Calculated properties

When NaLaZr2O6 in Fm-3m is calculated with r2SCAN, the computed smallest direct gap is 3.310 eV.

When CuNi3 in Pm-3m is calculated with SevenNet-0 (machine-learned potential) (remark: without LO-TO splitting), the top optical phonon is 262 cm-1.